Relaxed structures from a DFT study of atomic Cl adsorbed on Ru/Si-terminated CsCl-type RuSi(110) precovered with 6.2 CO per nm²

They can include metastable forms and reference structures, such as a clean host or a free molecule. Learned potentials proposed many of the starting structures, and made any amorphous part.

A slab (C6ClO6Ru32Si32), relaxed in rev-vdW-DF2 with the first 32 atoms held:
77
Lattice="10.1525 0 0 -3.3842 9.5719 0 0 0 22.5" pbc="T T F"
Ru 0.846 1.196 6
Si 3.384 1.196 6
Ru 5.922 1.196 6
Si 8.46 1.196 6
Si 0 3.59 6
Ru 2.538 3.59 6
Si 5.076 3.59 6
Ru 7.614 3.59 6
Ru -0.846 5.982 6
Si 1.692 5.982 6
Ru 4.23 5.982 6
Si 6.768 5.982 6
Si -1.692 8.375 6
Ru 0.846 8.375 6
Si 3.384 8.375 6
Ru 5.922 8.375 6
Si 0 0 8.072
Ru 2.538 0 8.072
Si 5.076 0 8.072
Ru 7.614 0 8.072
Ru -0.846 2.393 8.072
Si 1.692 2.393 8.072
Ru 4.23 2.393 8.072
Si 6.768 2.393 8.072
Si -1.692 4.786 8.072
Ru 0.846 4.786 8.072
Si 3.384 4.786 8.072
Ru 5.922 4.786 8.072
Ru -2.538 7.179 8.072
Si 0 7.179 8.072
Ru 2.538 7.179 8.072
Si 5.076 7.179 8.072
Ru 0.869 1.183 10.127
Ru 2.622 3.539 10.123
Si 0.015 3.588 10.143
Ru 7.563 3.621 10.15
Ru -0.893 6.007 10.117
Si 1.675 5.959 10.128
Si 3.384 1.188 10.155
Ru 5.953 1.18 10.179
Si 8.492 1.24 10.185
Si 5.077 3.586 10.157
Ru 4.199 6.002 10.164
Si 6.755 5.984 10.157
Si -1.694 8.375 10.153
Ru 0.843 8.373 10.174
Si 3.385 8.381 10.157
Ru 5.922 8.371 10.176
Ru -0.874 2.509 12.146
Ru 0.917 4.762 12.051
Si 0.001 0.041 12.161
Si 5.101 0.003 12.197
Si 6.798 2.404 12.212
Si -1.67 4.809 12.225
Si 3.353 4.79 12.211
Si -0.013 7.111 12.198
Si 5.028 7.18 12.196
Ru 2.47 0.023 12.285
Ru 4.276 2.332 12.336
Ru 5.824 4.83 12.309
Ru -2.494 7.122 12.303
Ru 2.467 7.218 12.346
Ru 4.314 9.57 12.346
Si 1.699 2.4 12.392
C 7.684 0.165 14.238
C 4.184 2.402 14.238
C 6.061 4.704 14.194
C 2.499 7.039 14.23
C 7.338 7.371 14.171
C -0.643 9.37 14.16
Cl 0.451 2.505 14.364
O 6.216 4.623 15.335
O 7.126 7.537 15.292
O -0.472 9.224 15.291
O 7.684 0.281 15.386
O 4.112 2.445 15.387
O 2.512 6.933 15.38

A slab (C6ClO6Ru32Si32), relaxed in rev-vdW-DF2 with the first 32 atoms held:
77
Lattice="10.1525 0 0 -3.3842 9.5719 0 0 0 22.5" pbc="T T F"
Ru 0.846 1.196 6
Si 3.384 1.196 6
Ru 5.922 1.196 6
Si 8.46 1.196 6
Si 0 3.59 6
Ru 2.538 3.59 6
Si 5.076 3.59 6
Ru 7.614 3.59 6
Ru -0.846 5.982 6
Si 1.692 5.982 6
Ru 4.23 5.982 6
Si 6.768 5.982 6
Si -1.692 8.375 6
Ru 0.846 8.375 6
Si 3.384 8.375 6
Ru 5.922 8.375 6
Si 0 0 8.072
Ru 2.538 0 8.072
Si 5.076 0 8.072
Ru 7.614 0 8.072
Ru -0.846 2.393 8.072
Si 1.692 2.393 8.072
Ru 4.23 2.393 8.072
Si 6.768 2.393 8.072
Si -1.692 4.786 8.072
Ru 0.846 4.786 8.072
Si 3.384 4.786 8.072
Ru 5.922 4.786 8.072
Ru -2.538 7.179 8.072
Si 0 7.179 8.072
Ru 2.538 7.179 8.072
Si 5.076 7.179 8.072
Ru 5.894 1.224 10.1
Si 8.431 1.177 10.139
Ru 7.641 3.581 10.144
Ru 5.982 8.34 10.117
Si 3.401 8.389 10.12
Ru 0.853 1.193 10.185
Si 3.404 1.241 10.178
Si -0.015 3.583 10.163
Ru 2.484 3.625 10.156
Si 5.077 3.573 10.167
Ru -0.853 5.996 10.177
Si 1.685 5.984 10.157
Ru 4.235 5.979 10.163
Si 6.773 5.975 10.152
Si -1.681 8.385 10.157
Ru 0.861 8.367 10.155
Ru 4.182 9.57 12.051
Si 1.691 2.425 12.222
Ru 4.187 2.483 12.165
Si 8.435 4.746 12.195
Si 3.351 4.78 12.215
Si 0.016 7.203 12.191
Si 5.085 7.234 12.193
Si 6.71 9.545 12.204
Si 1.705 9.56 12.174
Ru 2.626 0.015 12.306
Ru 0.761 4.808 12.341
Ru 5.979 4.766 12.267
Ru 2.592 7.142 12.319
Ru 7.59 7.241 12.322
Ru 9.288 2.319 12.351
Si 6.74 2.372 12.447
C 2.579 0.234 14.197
C 9.227 2.166 14.239
C 0.814 4.788 14.243
C 5.687 4.956 14.151
C -2.324 7.112 14.209
C 2.599 7.384 14.201
Cl 5.504 1.929 14.414
O 2.563 0.391 15.339
O 5.506 5.127 15.276
O -2.158 7.044 15.349
O 2.619 7.538 15.345
O 9.176 2.049 15.386
O 0.832 4.781 15.397

A slab (C6ClO6Ru32Si32), relaxed in rev-vdW-DF2 with the first 32 atoms held:
77
Lattice="10.1525 0 0 -3.3842 9.5719 0 0 0 22.5" pbc="T T F"
Ru 0.846 1.196 6
Si 3.384 1.196 6
Ru 5.922 1.196 6
Si 8.46 1.196 6
Si 0 3.59 6
Ru 2.538 3.59 6
Si 5.076 3.59 6
Ru 7.614 3.59 6
Ru -0.846 5.982 6
Si 1.692 5.982 6
Ru 4.23 5.982 6
Si 6.768 5.982 6
Si -1.692 8.375 6
Ru 0.846 8.375 6
Si 3.384 8.375 6
Ru 5.922 8.375 6
Si 0 0 8.072
Ru 2.538 0 8.072
Si 5.076 0 8.072
Ru 7.614 0 8.072
Ru -0.846 2.393 8.072
Si 1.692 2.393 8.072
Ru 4.23 2.393 8.072
Si 6.768 2.393 8.072
Si -1.692 4.786 8.072
Ru 0.846 4.786 8.072
Si 3.384 4.786 8.072
Ru 5.922 4.786 8.072
Ru -2.538 7.179 8.072
Si 0 7.179 8.072
Ru 2.538 7.179 8.072
Si 5.076 7.179 8.072
Si 3.399 1.219 10.139
Ru 5.943 1.183 10.093
Ru 2.461 3.645 10.14
Si 5.061 3.568 10.139
Ru 0.869 1.19 10.16
Si 8.451 1.169 10.175
Si -0.011 3.588 10.157
Ru 7.62 3.581 10.169
Ru -0.861 5.994 10.162
Si 1.691 5.994 10.157
Ru 4.245 5.964 10.16
Si 6.762 5.982 10.156
Si -1.693 8.382 10.156
Ru 0.857 8.374 10.169
Si 3.408 8.394 10.175
Ru 5.949 8.357 10.155
Ru 4.19 2.423 12.07
Si 0.017 0.012 12.249
Ru 7.562 0.038 12.177
Si 5.095 0.062 12.211
Si 1.704 2.398 12.22
Si 6.717 2.356 12.211
Si 3.385 4.774 12.221
Si 8.45 4.8 12.19
Si -0.016 7.186 12.19
Si 5.071 7.16 12.25
Ru -0.802 2.345 12.288
Ru 5.954 4.732 12.326
Ru 0.777 4.836 12.326
Ru 2.599 7.155 12.288
Ru 7.58 7.205 12.306
Ru -0.784 9.563 12.325
C 2.637 0.183 14.215
C 9.08 2.468 14.18
C 5.788 4.638 14.216
C 0.933 4.727 14.222
C -2.428 7.106 14.204
C 2.392 7.371 14.18
Cl 4.986 9.039 14.46
O 8.906 2.592 15.311
O -2.327 7.038 15.349
O 2.216 7.494 15.311
O 2.673 0.318 15.359
O 5.677 4.563 15.361
O 1.031 4.658 15.368

A slab (C6ClO6Ru32Si32), relaxed in rev-vdW-DF2 with the first 32 atoms held:
77
Lattice="10.1525 0 0 -3.3842 9.5719 0 0 0 22.5" pbc="T T F"
Ru 0.846 1.196 6
Si 3.384 1.196 6
Ru 5.922 1.196 6
Si 8.46 1.196 6
Si 0 3.59 6
Ru 2.538 3.59 6
Si 5.076 3.59 6
Ru 7.614 3.59 6
Ru -0.846 5.982 6
Si 1.692 5.982 6
Ru 4.23 5.982 6
Si 6.768 5.982 6
Si -1.692 8.375 6
Ru 0.846 8.375 6
Si 3.384 8.375 6
Ru 5.922 8.375 6
Si 0 0 8.072
Ru 2.538 0 8.072
Si 5.076 0 8.072
Ru 7.614 0 8.072
Ru -0.846 2.393 8.072
Si 1.692 2.393 8.072
Ru 4.23 2.393 8.072
Si 6.768 2.393 8.072
Si -1.692 4.786 8.072
Ru 0.846 4.786 8.072
Si 3.384 4.786 8.072
Ru 5.922 4.786 8.072
Ru -2.538 7.179 8.072
Si 0 7.179 8.072
Ru 2.538 7.179 8.072
Si 5.076 7.179 8.072
Ru 0.866 8.399 10.035
Ru 0.789 1.24 10.133
Si 3.361 1.173 10.14
Ru 4.295 5.94 10.135
Ru -0.864 5.963 10.106
Si 3.371 8.345 10.141
Ru 5.925 1.203 10.171
Si 8.455 1.2 10.163
Si 0.005 3.613 10.17
Ru 2.534 3.599 10.179
Si 5.082 3.584 10.163
Ru 7.616 3.586 10.192
Si 1.664 6.03 10.167
Si 6.788 5.994 10.169
Si -1.638 8.366 10.164
Ru 5.928 8.377 10.18
Ru 2.527 7.182 12.086
Ru -0.828 9.551 12.085
Si 0.018 0.025 12.195
Si 1.687 2.337 12.201
Si 6.757 2.376 12.183
Si 3.403 4.81 12.196
Si -1.648 4.854 12.199
Si 5.029 7.155 12.203
Si 1.648 9.506 12.169
Ru -0.823 2.403 12.34
Ru 4.194 2.378 12.321
Ru 5.941 4.796 12.342
Ru 0.828 4.875 12.335
Ru -2.471 7.204 12.339
Ru 4.214 9.547 12.322
Si 0.032 7.232 12.956
C 4.149 2.152 14.207
C 9.174 2.467 14.238
C 1.203 4.64 14.18
C 6.029 4.68 14.241
C 7.356 7.461 14.19
C 4.04 9.418 14.209
Cl 0.327 7.643 15.023
O 4.104 2.001 15.349
O 1.442 4.477 15.297
O 7.131 7.624 15.31
O 9.069 2.502 15.386
O 6.087 4.593 15.39
O 3.922 9.326 15.353

A slab (C6O6Ru32Si32), relaxed in rev-vdW-DF2 with the first 32 atoms held:
76
Lattice="10.1525 0 0 -3.3842 9.5719 0 0 0 22.5" pbc="T T F"
Ru 0.846 1.196 6
Si 3.384 1.196 6
Ru 5.922 1.196 6
Si 8.46 1.196 6
Si 0 3.59 6
Ru 2.538 3.59 6
Si 5.076 3.59 6
Ru 7.614 3.59 6
Ru -0.846 5.982 6
Si 1.692 5.982 6
Ru 4.23 5.982 6
Si 6.768 5.982 6
Si -1.692 8.375 6
Ru 0.846 8.375 6
Si 3.384 8.375 6
Ru 5.922 8.375 6
Si 0 0 8.072
Ru 2.538 0 8.072
Si 5.076 0 8.072
Ru 7.614 0 8.072
Ru -0.846 2.393 8.072
Si 1.692 2.393 8.072
Ru 4.23 2.393 8.072
Si 6.768 2.393 8.072
Si -1.692 4.786 8.072
Ru 0.846 4.786 8.072
Si 3.384 4.786 8.072
Ru 5.922 4.786 8.072
Ru -2.538 7.179 8.072
Si 0 7.179 8.072
Ru 2.538 7.179 8.072
Si 5.076 7.179 8.072
Ru 0.782 1.242 10.14
Si 3.362 1.177 10.146
Ru 4.297 5.935 10.141
Si 1.714 6.002 10.146
Si 3.373 8.349 10.146
Si -1.681 8.402 10.146
Ru 0.847 8.375 10.076
Ru 5.918 1.193 10.172
Si 8.452 1.195 10.16
Si -0.001 3.599 10.16
Ru 2.537 3.591 10.175
Si 5.078 3.58 10.16
Ru 7.616 3.588 10.178
Ru -0.844 5.988 10.172
Si 6.778 5.984 10.161
Ru 5.921 8.376 10.175
Ru 2.534 0.003 12.083
Ru 2.55 7.171 12.083
Si 0.014 0.018 12.226
Si 1.68 2.374 12.226
Si 6.758 2.377 12.203
Si -1.681 4.802 12.203
Si 3.398 4.805 12.227
Si 0.034 7.226 12.211
Si 5.063 7.16 12.227
Si 1.659 9.524 12.211
Ru 4.207 2.376 12.327
Ru 9.298 2.4 12.34
Ru 0.857 4.811 12.326
Ru 5.944 4.77 12.341
Ru -2.53 7.206 12.327
Ru 4.211 9.555 12.326
C 4.13 2.198 14.212
C 9.242 2.439 14.241
C 5.966 4.755 14.242
C 0.968 4.965 14.212
C -2.389 7.34 14.212
C 4.101 9.4 14.212
O 4.067 2.074 15.358
O 9.202 2.469 15.394
O 5.986 4.741 15.396
O 1.051 5.074 15.358
O -2.294 7.442 15.358
O 4.025 9.288 15.359
